First-principles data

[LDA] layered hexagonal AlN alloyed with Zn and Ti (8.33% and 8.33% of the cation sublattice, respectively), flat layers imposed, pinned to the wurtzite polymorph's (0001) surface mesh, biaxial in-plane strain of -2%, cation disorder from a single Al₄₀Zn₄Ti₄N₄₈ SQS (remark: not checked against measurements): a lattice parameter = 3.057 Å, c-axis lattice constant = 4.524 Å
[ωB97M-V/SMD//B3LYP-D4] the aqueous cleavage of the Si-O bond of Si(OH)3-OB(OH)3⁻ (a cluster model of borosilicate glass) by H3PO4 with H3O⁺, 3 further explicit waters, etchant at 1 mol/L, its parts already together, associative path (remark: this method missed its lab check): Gibbs energy ΔG of the post-reactive complex relative to the reactants at infinite separation (25 °C) = -25.6 kJ/mol
[r2SCAN] CoSi2 (Fm-3m), cleavage through a sheet of S on Si sites in the (111) plane, fluorite-type structure, 2.05 S per nm² or 1 per 4 primitive cells of the plane, neutral cell, cut between atomic planes 1.53 Å apart, with Si outermost on both sides, with S in the crystal before cleaving: net Bader charge of sulfur = -0.65 e, shortest S-Co interatomic distance = 2.206 Å, dilation normal to the plane of the sheet = -0.01 Å
[BEEF-vdW on rescaled rev-vdW-DF2 geometries] Zn in place of one Ti atom 3.8 Å below the Si/Ti-terminated Ti5Si3(0001) surface (remark: the same calculation in rev-vdW-DF2 missed its lab check on pure metals): substitution energy of Zn for Ti relative to bulk Zn and bulk Ti = 1.61 eV
[ωB97M-V//r2SCAN+rVV10] a-Ta₂O₅ with 4.7 OH/nm², reaction O-H* + AlCl3 → O-AlCl2* + HCl (first ligand exchange), 1.27 nm² supercell (remark: not checked against measurements; one patch of a glass that a learned potential made; other bonds change too): reactant adsorption energy (negative if bound) = -2.92 eV
[r2SCAN] amorphous In-Zn oxide (In:Zn = 1:5), O atom (bonded to 1 In and 3 Zn; 3.86 Å from the defect) at an O vacancy holding two H (charge +2; as one H on metal and a hydroxyl; the missing O was bonded to 2 In and 2 Zn; nearest metals Zn at 1.9 Å, Zn at 1.9 Å, In at 2.6 Å, In at 2.9 Å and Zn at 3.3 Å) (remark: such values missed their lab check; a learned potential made the glass): ¹⁷O NMR quadrupolar coupling parameter C_Q = 1.72 MHz, ηQ = 0.07
[RPBE//rev-vdW-DF2] reaction Ir(MeCp)(cod)* → Ir(cyclo[C(CH2)CHCHCHCH])(cod)* + H* on Ir(111) precovered with 5.6 NH per nm², 1.61 nm² cell, cod: 1,5-cyclooctadiene (remark: the layer has a lower arrangement that the search missed; the barrier may be too high, as the path starts above the reactants' lowest state; the search may have missed a lower arrangement of the layer; it binds differently on the clean surface): transition-state energy relative to that on the clean surface, both referenced to the gas phase = 0.71 eV
[ωB97X-D3(BJ)] gaseous Rh(SiH3)2(hfac)(CO)2, hfac: hexafluoroacetylacetonate: dipole moment = 2.00 D
[ωB97X-D3(BJ)] gas-phase protolysis Hf(N(CH3)2)4 + (CH3)2NNH2 → Hf(CH3N(CH3)NH)(N(CH3)2)3 + HN(CH3)2: d(Hf–N) of the new bond in the first product = 2.07 Å, BO_Mayer(Hf–N) of the new bond in product 1 = 1.16, Hirshfeld atomic charge of hafnium in product 1 = 0.68 e, length of the newly formed H–N bond in the second product = 1.01 Å, BO_Mayer(H–N) of the new bond in product 2 = 0.98
[r2SCAN] In-Ga-Zn oxide (amorphous, 1:3:6 metal atomic ratio), Zn atom (neighbours O at 1.96, 1.98, 2.01, 2.08 and 2.28 Å; nearest metal Ga at 2.86 Å; 4.99 Å from the defect) at an O vacancy holding one H (charge 0; as H on metal; the missing O was bonded to 1 In, 1 Ga and 1 Zn; nearest metals Ga at 2.1 Å, Zn at 2.2 Å, In at 2.2 Å, Zn at 3.3 Å and Zn at 3.5 Å) (remark: a learned potential made the glass; it may ionize in a larger cell; this form is never the stable one in HSE06): s contribution to the local spin moment in the PAW sphere = 0.007 electrons, l = 1 projected spin population in the atom's PAW augmentation sphere = 0.003 electrons, d-projected spin population within the atomic PAW sphere = 0.000 electrons
[r2SCAN+rVV10//rev-vdW-DF2] reaction NiCp2(g) + SiH3CH3(g) → NiSi(s) + 5/3 CpH(g) + 2/3 CH2CHCCH(g) + 5/3 H2(g) (remark: this method missed its lab check, putting depositions too far uphill): ΔE_elec of reaction = 0.89 eV, thermodynamic driving force as ΔG of reaction at 200 °C, each gas at 1 bar = -0.52 eV, thermodynamic driving force as ΔG of reaction at 300 °C, each gas at 1 bar = -0.79 eV, thermodynamic driving force as ΔG of reaction at 400 °C, each gas at 1 bar = -1.05 eV
[LAK on r2SCAN geometries] In-Ga-Zn oxide (amorphous, 1:2:1 metal atomic ratio), O atom (neighbours Ga at 1.85 Å (which has 4 O), Ga at 1.86 Å (5 O), Zn at 2.08 Å (4 O); 3.37 Å from the defect) at an O vacancy with one H 3.9 Å away (charge -1; as H on metal; the missing O was bonded to 1 In and 2 Ga; the metals nearest to the vacant site are In at 1.4 Å, Ga at 1.7 Å, Zn at 2.2 Å, Ga at 2.8 Å and Zn at 3.6 Å) (remark: such values missed their lab check; a learned potential made the glass; metals trap two of the electrons, and in HSE06 such forms are almost never as stable as charge +1): ¹⁷O NMR quadrupolar coupling parameter C_Q = 4.16 MHz, ηQ = 0.61
[r2SCAN+rVV10] ZnEt2 adsorbed on bare β-Si3N4(10-10), coverage 0.76 × 10¹⁴ cm⁻², molecular state (remark: at best metastable, as a reacted form is lower in r2SCAN+rVV10): net Bader charge of the adsorbate = -0.02 e, adsorption-induced vacuum level shift = -0.08 eV
[HSE06 on r2SCAN+rVV10 geometries] layered hexagonal AlN alloyed with Ca and Si (16.7% and 16.7% of the cation sublattice, respectively), flat layers imposed, pinned to the wurtzite polymorph's (0001) surface mesh, biaxial in-plane strain of +3%, cation disorder from a single Al₃₂Ca₈Si₈N₄₈ SQS (remark: not checked against measurements): total energy difference with respect to the wurtzite-phase film = 313.9 meV per formula unit
[DD-r2SCAN] wurtzite AlN (P6₃mc, no. 186), beryllium-silicon pair (Be_Al–Si_Al), charge-state-specific ground-state geometry (remark: not checked against measurements): Ω_rel for q = +1 with EF at the valence-band maximum = -4.7 Å^3, V_rel (q = +1, EF = CBM) = 2.3 Å^3, dΔE_f/dε for (001) in-plane biaxial strain (positive in tension), q = +1, εF = 0 at the VBM = 251 meV/%, formation energy change per unit tensile strain under [100] uniaxial stress, q = +1, EF at the valence band maximum = 89 meV/%
[RPBE on r2SCAN+rVV10 geometries] short-circuited TiN(111)/Pca2_1-Hf₀.₅Zr₀.₅O₂(001)/TiN(111) heterostructure with each electrode terminated by its Ti plane, 8 cation planes thick, ordered alloy, rock-salt TiN strained to fit the film, abrupt single-domain model, polarization counted from cubic fluorite, with 1 O added for each outermost cation at its top interface, polarized away from the top interface (remark: not checked against measurements; the film became distorted at an interface): out-of-plane electric field in the film (negative when opposite to the polarization) = -6.1 MV/cm
[r2SCAN] N on O's site with added H near the interface of amorphous HfO2 on amorphous InGa3Zn2O8, 0.6 Å into the amorphous InGa3Zn2O8 from interface 1 (remark: one site in one model; includes a wider rearrangement of the stack; not checked against measurements): binding energy (positive if bound) relative to interstitial H 4.9 Å into the amorphous InGa₃Zn₂O₈, Fermi level at the CBM of amorphous InGa₃Zn₂O₈ = 0.94 eV
[LAK ΔSCF on r2SCAN geometries] In-Ga-Zn oxide (amorphous, 10:1:1 metal atomic ratio), O atom (neighbours Ga at 1.85 Å (which has 4 O), Zn at 1.96 Å (4 O), In at 2.17 Å (6 O), In at 2.43 Å (4 O); 3.01 Å from the defect) at an O vacancy with one H 2.5 Å away (charge -1; as H on metal; the missing O was bonded to 3 In and 1 Ga; the metals nearest to the vacant site are Ga at 1.6 Å, In at 2.1 Å, In at 2.2 Å, In at 2.4 Å and In at 3.6 Å) (remark: not checked against measurements; a learned potential made the glass; the structure isn't a minimum in HSE06; metals trap two of the electrons, and in HSE06 such forms are almost never as stable as charge +1; without the cell's charged background, about 0.2 eV higher per unit of positive charge): ΔEB(O 1s) with respect to the pristine-film O average = 0.23 eV
[HSE06 on r2SCAN geometries] amorphous Ga-Zn-O with Ga:Zn = 1:5, Zn atom (bonded to 5 O; to 4 O without the defect; 2.48 Å from the defect) at interstitial H (charge -1; as a hydroxyl; nearest metals Zn at 2.3 Å, Zn at 2.4 Å, Zn at 2.5 Å, Ga at 2.5 Å and Zn at 2.7 Å) (remark: such values missed their lab check; a learned potential made the glass; metals trap two of the electrons, and in HSE06 such forms are almost never as stable as charge +1; includes a lasting rearrangement of the glass): ⁶⁷Zn NMR quadrupolar coupling parameter C_Q = 14.9 MHz
[RPBE on rescaled r2SCAN geometries] NiAl (Pm-3m), free-standing 1.94 nm diameter [110] nanowire, 102 atoms per repeat, as Al51Ni51, 300 K, current along the wire (remark: not checked against measurements): ballistic quantum conductance at ΔEF = -0.2 eV = 23.8 G₀, ballistic quantum conductance at ΔEF = -0.1 eV = 22.9 G₀, ballistic quantum conductance at ΔEF = +0.1 eV = 22.9 G₀, ballistic quantum conductance at ΔEF = +0.2 eV = 25.1 G₀
[DD-r2SCAN] diamond cubic Si (Fd3̄m, no. 227), gold-sodium pair (Au_Si–Naᵢ), net spin moment: 0 μB for charge 0, 1 μB for charge -1, metastable defect configuration for charge 0 (remark: the spin is unsure): ε(0/-1) − Ev = 0.69 eV, Ec − ε(0/-1) = 0.46 eV
[PBEsol ΔSCF on r2SCAN geometries] amorphous SiO2 between TiN(001) electrodes with 1.7 more O per nm², Ti atom (bonded to 4 N at 2.08 to 2.12 Å; 2.1 Å from the defect's centre; 2.1 Å into the electrode from the electrode's other outer plane) at an N vacancy (4.2 Å into the electrode from the electrode's outer plane) in a stack (remark: atoms' shifts narrowly missed their lab check; one small model of the interface): Ti 2p3/2 CEBE (zero at EF, scale calibrated to one measured line) = 454.90 eV, Ti 2p core-electron binding energy (CEBE) minus its mean inside the electrode without the defect = -0.64 eV, Ti 2p binding energy shift due to initial-state effects, relative to the line averaged over the electrode interior before the defect is introduced = -0.59 eV, final-state shift ΔE_final(Ti 2p) from the defect-free electrode-interior average = -0.05 eV
[DD-PBE0 on HSE06 geometries] ordered Hf₀.₅Zr₀.₅O₂ (Pc, no. 7), fluorine-yttrium pair (F_O–Y_Hf), polar orthorhombic phase, Hf and Zr in alternate (001) planes, charge -1, spin 1/2, on the O site with 1 Hf and 2 Zr at a mean 2.11 Å, about C1 symmetry, nucleus: Hf with 7 O at 2.05 to 2.25 Å, 3.23 Å from the atom with the most spin (remark: this charge is never the stable one): local spin population from Voronoi analysis = 0.088 electrons
[r2SCAN] amorphous SiO2 between Ru(0001) electrodes with 1.1 more O per nm², Ru atom (bonded to 11 Ru at 2.64 to 2.73 Å and 1 Al at 2.77 Å; bonded to the added Al; 2.0 Å into the electrode from the electrode's outer plane) at Al on Ru's site (in the electrode's outer plane) in a stack (remark: one small model of the interface): topological (Bader) charge of Ru in the ground state = -0.16 e